Calculations on a Ga atom (bonded to 4 O; 3.50 Å from the defect) at interstitial H (charge -1; as a hydroxyl; nearest metals Zn at 2.3 Å, Zn at 2.4 Å, In at 2.4 Å, Zn at 2.5 Å and Ga at 3.3 Å) in amorphous phase of In-Ga-Zn-O with 2:1:2 cation stoichiometry with r2SCAN (remark: not checked against measurements; a learned potential made the glass; it may ionize in a larger cell; metals trap two of the electrons, and in HSE06 such forms are almost never as stable as charge +1; without the cell's charged background, about 0.2 eV higher per unit of positive charge; with the core hole its sign may differ) yield an initial-state Ga 1s core-level binding energy shift relative to the Ga average in the defect-free film of 0.13 eV and an initial-state Ga 1s core-level binding energy shift relative to the same atom in the defect-free structure of -0.18 eV.

Calculations on a Zn atom (bonded to 4 O; 3.21 Å from the defect) at interstitial H (charge -1; as H on metal; nearest metals Ga at 1.6 Å, Zn at 1.8 Å, Ga at 2.9 Å, Ga at 3.2 Å and Zn at 3.2 Å) in amorphous Ga-Zn-O with Ga:Zn = 2:1 with HSE06 on r²SCAN geometries (remark: such values missed their lab check; a learned potential made the glass; usually not the lowest form at this charge) yield a ⁶⁷Zn quadrupolar coupling constant C_Q of -17.3 MHz.

Calculations on a Ga atom (bonded to 4 O; 3.97 Å from the defect) at two interstitial H from a split H2 (charge 0; as one H on metal and a hydroxyl; the metals nearest to either H are Ga at 1.6 Å, Ga at 2.4 Å, Ga at 2.5 Å, Zn at 2.8 Å and Ga at 3.0 Å) in amorphous Ga-Zn-O with Ga:Zn = 5:1 with r2SCAN (remark: such values missed their lab check; a learned potential made the glass) yield a NQCC C_Q for Ga-71 of 29.9 MHz and a quadrupolar asymmetry parameter ηQ of 0.22.

Calculations on the etch step (*C)2(*CH)CH + HF(g) → (*C)2CHF + *CH2 (HF breaking the C-C dimer bond) on diamond(100)-(2×1), with one H on each dimer atom (1.01 nm² cell) with HSE06-D3(BJ)//r²SCAN+rVV10 (remark: not checked against measurements) yield an adsorption energy E_ads before reaction (negative = exothermic) of -0.14 eV and an E_rxn (product minus isolated reactants) of 1.53 eV.

Calculations on a C atom (in CO; bonded to O, and to 3 Rh of the surface; one of 2 alike) of the adsorbed product of the step Co(C5H5)(CO)* → Co(C5H5)* + CO* (earlier: CoCp(CO)2 dissociates at its bond to CO) on uncovered (111) face of rhodium (adsorbed at a surface density of 1.01 × 10¹⁴ per cm²) with r²SCAN ΔSCF on r²SCAN+rVV10 geometries (remark: its lab check passed, but had no case like this; may be in another magnetic state; the product may have lower forms) yield a C 1s binding energy (referenced to the Fermi level, calibrated to one measured line) of 285.26 eV.

Calculations on As on N's site next to Be on Ga's site in wurtzite GaN (P63mc) (charge 0, spin 1/2, about Cs symmetry, nucleus: Ga with 4 N at 1.97 to 1.98 Å, 3.14 Å from the atom with the most spin) with PBEsol on HSE06 geometries (remark: the isotropic part lacks core polarization) yield an A_iso(⁶⁹Ga) of -11.0 MHz and a Ga-69 dipolar hyperfine constant A_dip (A∥ = A_iso + 2A_dip) of 1.32 MHz.

Calculations on gaseous CoCp(CO)(NCMe) (name: (acetonitrile)(carbonyl)(cyclopentadienyl)cobalt) with ωB97X-D3(BJ) (remark: a ground state's spin is unsure) yield a center-to-ligand d_min(Co–C) of 1.740 Å, a longest Co–C distance from the central atom to a ligand of 2.124 Å, a Co-N internuclear distance of 1.860 Å, an angle at Co between C and the center of the Cp ring of 134 degrees, a carbon–cobalt–nitrogen angle of 95 degrees and an angle subtended at Co by the cyclopentadienyl ring centre and the N atom of 131 degrees.

Calculations on polar orthorhombic (Pca21) HfO2 with La on 3.12% of the cation sites and V on 3.12% of the cation sites (stress-free, one quasi-random Hf30LaVO64 cell, uniform polarization reversal with oxygen crossing the cation planes, through Pbcm) with r²SCAN+rVV10 yield a mean anion displacement relative to the cations of 0.733 Å and an effective charge per anion over the polarization reversal path of -2.05 e.

Calculations on aluminum substituted for silicon at the (114)[1-10] symmetrical tilt grain boundary in C11b-structured WSi2 (solute on the Si site 1.7 Å away from the interface plane, boundary area of 0.82 nm² per solute atom) with r2SCAN (remark: not checked against measurements) yield a solute binding energy relative to a substitutional site in bulk WSi2, negative if bound of 0.16 eV.

Calculations on C on O's site near the interface of amorphous Al2O3 on amorphous InGaZnO4 (6.9 Å into the amorphous InGaZnO4 from interface 1) with HSE06 (remark: one site in one model; one charge is only metastable; includes a wider rearrangement of the stack; an unsure charge correction; this method missed its lab check) yield a defect level (+6/+5) above EV of a-InGaZnO4 of 4.66 eV.

Calculations on the gas-phase dissociation GaCl2(hfac) → GaCl2 + hfac (hfac: hexafluoroacetylacetonato) with PBE0-D3(BJ)//ωB97X-D3(BJ) (remark: not checked against measurements) yield a bond dissociation energy (BDE) at 0 K of 4.30 eV.

With HSE06-D3(BJ)//r²SCAN+rVV10, we obtain for the etch step (*O)2SiCl2 + HF(g) → (*O)SiCl2F + *OH (HF breaking the Si-O back bond; once the site has reacted with 1 HCl) on α-cristobalite SiO2(101) with 4.9 Cl per nm² (1.63 nm² cell) (remark: r2SCAN+rVV10 missed its lab check on barriers) an intrinsic activation barrier (referenced to the adsorbed reactants) of 1.39 eV, a transition-state energy relative to the separated reactants of 1.21 eV, a back-reaction barrier of 0.88 eV and an overall activation energy (maximum energy increase from any state to any subsequent state) of 1.39 eV.

Calculations on an N atom (in C12H30HfN3; bonded to 2 C and Hf) of the adsorbed product of the step O-H* + Hf(NEt2)4 → O-Hf(NEt2)3* + HNEt2 on hydroxylated monoclinic HfO2 (-111) facet with 2.3 terminal OH and 2.3 μ-OH groups per nm² (adsorbed at a surface density of 0.76 × 10¹⁴ per cm²) with PBEsol ΔSCF on r²SCAN+rVV10 geometries (remark: not checked against measurements; the product may have lower forms) yield a N 1s BE shift from N bonded to 2 C and Hf in gas-phase TDEAH precursor of -0.16 eV.

With LAK on r²SCAN geometries, we obtain for an In atom (bonded to 5 O at 2.10 to 2.21 Å) in amorphous In-Ga-O with In:Ga = 1:2 (sample 8, generated by quenching, no defect introduced) (remark: such values missed their lab check, which had only other elements; a learned potential made the glass) a nuclear quadrupole interaction constant C_Q(¹¹⁵In) of -188 MHz.

With rev-vdW-DF2, we obtain for the reaction chd* → cyclo[CH2CHCHCHCHCH]* + H* on Ru(0001) precovered with 2.5 acac per nm² (1.59 nm² cell, acac: acetylacetonate, chd: 1,3-cyclohexadiene) a C-H bond length in the transition state (breaking bond) of 1.38 Å, an abs(ν_imag) at the TS, rigid slab of 483 cm-1 and a Bader charge on the adsorbate in the transition state (net) of -0.33 e.

Calculations on an In atom (with a share of the trapped electrons; neighbours O at 2.16, 2.18, 2.23 and 2.28 Å; nearest metal Ga at 2.86 Å; 2.08 Å from the defect) at an O vacancy holding one H (charge -1; as H on metal; the missing O was bonded to 2 In, 1 Ga and 1 Zn; nearest metals Ga at 1.8 Å, In at 2.1 Å, In at 2.2 Å, Zn at 2.2 Å and In at 3.5 Å) in amorphous phase of In-Ga-Zn-O with 5:1:3 cation stoichiometry with r2SCAN (remark: not checked against measurements; a learned potential made the glass; it may ionize in a larger cell; metals trap two of the electrons, and in HSE06 such forms are almost never as stable as charge +1; without the cell's charged background, about 0.2 eV higher per unit of positive charge; with the core hole its sign may differ) yield an initial-state In 1s core-level binding energy shift relative to the In average in the defect-free film of 0.11 eV and an initial-state In 1s core-level binding energy shift relative to the same atom in the defect-free structure of -0.09 eV.